* K0.5Na0.5NbO3/SrGeO3 on SrTiO3(001): a dielectric-dependent hybrid+SOC (remark: this method failed a lab check: barrier for electrons) Ec(SrGeO₃) - Ec(K₀.₅Na₀.₅NbO₃) -0.693 eV
* In0.5625Ga0.4375P/Al0.5625Ga0.4375As0.75P0.25 on GaAs(001): HSE06+SOC Ec(Al₀.₅₆₂₅Ga₀.₄₃₇₅As₀.₇₅P₀.₂₅) - Ec(In₀.₅₆₂₅Ga₀.₄₃₇₅P) 0.114 eV, Ev(In₀.₅₆₂₅Ga₀.₄₃₇₅P) - Ev(Al₀.₅₆₂₅Ga₀.₄₃₇₅As₀.₇₅P₀.₂₅) -0.044 eV, calculated energy gap of In₀.₅₆₂₅Ga₀.₄₃₇₅P 1.835 eV, calculated energy gap of Al₀.₅₆₂₅Ga₀.₄₃₇₅As₀.₇₅P₀.₂₅ 1.905 eV
* β-Al0.5Ga1.5O3/β-Al1.5Ga0.5O3 on β-Al1.25Ga0.75O3(010): a dielectric-dependent hybrid+SOC Ec(β-Al₁.₅Ga₀.₅O₃) - Ec(β-Al₀.₅Ga₁.₅O₃) 1.066 eV, calculated energy gap of β-Al₀.₅Ga₁.₅O₃ 5.708 eV, calculated energy gap of β-Al₁.₅Ga₀.₅O₃ 7.003 eV
* GaP0.5625Sb0.4375/In0.1875Al0.8125As on GaP0.5625Sb0.4375(001): HSE06+SOC Ec(In₀.₁₈₇₅Al₀.₈₁₂₅As) - Ec(GaP₀.₅₆₂₅Sb₀.₄₃₇₅) -0.096 eV, Ev(GaP₀.₅₆₂₅Sb₀.₄₃₇₅) - Ev(In₀.₁₈₇₅Al₀.₈₁₂₅As) 0.692 eV, calculated energy gap of GaP₀.₅₆₂₅Sb₀.₄₃₇₅ 1.375 eV, calculated energy gap of In₀.₁₈₇₅Al₀.₈₁₂₅As 1.971 eV
* Ga₀.₅₆₂₅In₀.₄₃₇₅As/Ga₀.₂₅In₀.₇₅P, coherently strained to (001)-oriented InP: HSE06+SOC Ec(In₀.₇₅Ga₀.₂₅P) - Ec(In₀.₄₃₇₅Ga₀.₅₆₂₅As) 0.343 eV, Ev(In₀.₄₃₇₅Ga₀.₅₆₂₅As) - Ev(In₀.₇₅Ga₀.₂₅P) 0.367 eV, calculated energy gap of Ga0.5625In0.4375As 0.627 eV, calculated energy gap of Ga0.25In0.75P 1.337 eV
* GaAs/AlSb₀.₁₈₇₅As₀.₈₁₂₅, coherently strained to (110)-oriented GaAs: HSE06+SOC Ec(AlAs₀.₈₁₂₅Sb₀.₁₈₇₅) - Ec(GaAs) -0.055 eV, Ev(GaAs) - Ev(AlAs₀.₈₁₂₅Sb₀.₁₈₇₅) 0.153 eV, calculated energy gap of GaAs 1.304 eV, calculated energy gap of AlSb0.1875As0.8125 1.402 eV
* Sr0.5Ba0.5HfO3/YLuO3, coherently strained to (001)-oriented Sr0.5Ba0.5HfO3: a dielectric-dependent hybrid+SOC (remark: this method failed a lab check: barrier for electrons) Ec(YLuO₃) - Ec(Ba₀.₅Sr₀.₅HfO₃) 0.913 eV
* AlP/Ga₀.₃₇₅In₀.₆₂₅P, coherently strained to (001)-oriented GaAs: HSE06+SOC Ec(In₀.₆₂₅Ga₀.₃₇₅P) - Ec(AlP) 0.304 eV, Ev(AlP) - Ev(In₀.₆₂₅Ga₀.₃₇₅P) -0.445 eV, calculated energy gap of AlP 1.886 eV, calculated energy gap of Ga0.375In0.625P 1.745 eV
* AlSb₀.₄₃₇₅As₀.₅₆₂₅/Ga₀.₅In₀.₅As, coherently strained to (110)-oriented InP: HSE06+SOC Ec(In₀.₅Ga₀.₅As) - Ec(AlAs₀.₅₆₂₅Sb₀.₄₃₇₅) -0.825 eV, Ev(AlAs₀.₅₆₂₅Sb₀.₄₃₇₅) - Ev(In₀.₅Ga₀.₅As) -0.096 eV, calculated energy gap of AlSb0.4375As0.5625 1.565 eV, calculated energy gap of Ga0.5In0.5As 0.644 eV
* AlSb/Al0.375Ga0.625Sb on Al0.375Ga0.625Sb(001): HSE06+SOC Ec(Al₀.₃₇₅Ga₀.₆₂₅Sb) - Ec(AlSb) -0.160 eV, Ev(AlSb) - Ev(Al₀.₃₇₅Ga₀.₆₂₅Sb) -0.281 eV, calculated energy gap of AlSb 1.489 eV, calculated energy gap of Al₀.₃₇₅Ga₀.₆₂₅Sb 1.048 eV
* Mg₀.₆₈₇₅Hg₀.₃₁₂₅S/ZnSe₀.₉₃₇₅S₀.₀₆₂₅, coherently strained to (001)-oriented GaAs: HSE06+SOC Ec(ZnS₀.₀₆₂₅Se₀.₉₃₇₅) - Ec(Hg₀.₃₁₂₅Mg₀.₆₈₇₅S) 0.491 eV, Ev(Hg₀.₃₁₂₅Mg₀.₆₈₇₅S) - Ev(ZnS₀.₀₆₂₅Se₀.₉₃₇₅) -0.745 eV, calculated energy gap of Mg0.6875Hg0.3125S 2.594 eV, calculated energy gap of ZnSe0.9375S0.0625 2.340 eV
* Pb₀.₅Ba₀.₅TiO₃/CaSnO₃, coherently strained to (001)-oriented NaNbO₃: a dielectric-dependent hybrid+SOC (remark: this method failed a lab check: barrier for electrons) Ec(CaSnO₃) - Ec(Ba₀.₅Pb₀.₅TiO₃) 0.929 eV
* In0.8125Al0.1875P/In0.875Ga0.125P on InP(001): HSE06+SOC Ec(In₀.₈₇₅Ga₀.₁₂₅P) - Ec(In₀.₈₁₂₅Al₀.₁₈₇₅P) -0.243 eV, Ev(In₀.₈₁₂₅Al₀.₁₈₇₅P) - Ev(In₀.₈₇₅Ga₀.₁₂₅P) -0.087 eV, calculated energy gap of In₀.₈₁₂₅Al₀.₁₈₇₅P 1.676 eV, calculated energy gap of In₀.₈₇₅Ga₀.₁₂₅P 1.345 eV
* Al0.0625Ga0.9375P/Al0.6875Ga0.3125P on Al0.6875Ga0.3125P(001): HSE06+SOC Ec(Al₀.₆₈₇₅Ga₀.₃₁₂₅P) - Ec(Al₀.₀₆₂₅Ga₀.₉₃₇₅P) -0.332 eV, Ev(Al₀.₀₆₂₅Ga₀.₉₃₇₅P) - Ev(Al₀.₆₈₇₅Ga₀.₃₁₂₅P) 0.385 eV, calculated energy gap of Al₀.₀₆₂₅Ga₀.₉₃₇₅P 2.185 eV, calculated energy gap of Al₀.₆₈₇₅Ga₀.₃₁₂₅P 2.237 eV
* GaSb/InAs0.9375Sb0.0625 on GaSb(001): HSE06+SOC Ec(InAs₀.₉₃₇₅Sb₀.₀₆₂₅) - Ec(GaSb) -0.877 eV, Ev(GaSb) - Ev(InAs₀.₉₃₇₅Sb₀.₀₆₂₅) 0.496 eV, calculated energy gap of GaSb 0.589 eV, calculated energy gap of InAs₀.₉₃₇₅Sb₀.₀₆₂₅ 0.208 eV
* Mg₀.₇₅Cd₀.₂₅S/ZnTe₀.₂₅Se₀.₇₅, coherently strained to (001)-oriented ZnSe: HSE06+SOC Ec(ZnSe₀.₇₅Te₀.₂₅) - Ec(Cd₀.₂₅Mg₀.₇₅S) -0.018 eV, Ev(Cd₀.₂₅Mg₀.₇₅S) - Ev(ZnSe₀.₇₅Te₀.₂₅) -1.754 eV, calculated energy gap of Mg0.75Cd0.25S 3.704 eV, calculated energy gap of ZnTe0.25Se0.75 1.931 eV